DFT-r2SCAN gives AgHfPtZn in I-4m2 (lattice fixed to that of HfRhPtZn) a calculated E_gap of 0.00 eV.

Measurements on Si0.5Ge0.5 (alloy, amorphous) find an optical gap of 1.43 eV (film, hydrogenated a-Si,Ge:H, about 50 at.% Ge, magnetron sputtered, Tauc plot). DFT-HSE06 gives SiGe in P-4m2 (+1% uniaxial strain along [100]) a calculated E_gap of 0.91 eV.

evGW0@r²SCAN predicts that Al3As4In2Sb in Cm has a calculated E_gap of 1.69 eV.

DFT-HSE06 predicts that IrN2 in P21/c has a calculated E_gap of 1.18 eV.